First-principles data

A slab cut parallel to the (001) plane of CSiTi3 (~12 Å thick, indexed on the ordered crystal's axes, outermost Ti replaced by Nb) was studied in PBEsol, where its calculated energy gap equals 0.00 eV.
A neutral Yb vacancy in YbBi2O4I [P4/mmm] (32-atom cell) was studied in r2SCAN, where its mean outward relaxation of the nearest neighbours around the defect equals 0.177 Å and its maximum atomic displacement in the host lattice equals 0.180 Å.
Within r2SCAN+SOC, the (101) facet of tetragonal BaLa4 [I4/mmm, tetragonal] (film thickness 11.0 Å) (remark: doubtful: it includes the strain energy of another functional's geometry) is found to have a surface energy γ of 0.68 J m⁻².
The Fe(Al) defect (next to 4 Al and 8 Ni) in orthorhombic Al3Ni5 [Cmmm, orthorhombic] (1/12 substitution) was studied in HISS, where its density of states within about 0.4 eV of the Fermi energy equals 0.264 states/eV per atom, its spin polarization ratio near the Fermi energy equals 8.51 %, its cell spin magnetic moment equals 4.593 μ_B and its maximum local spin moment equals 3.391 μ_B.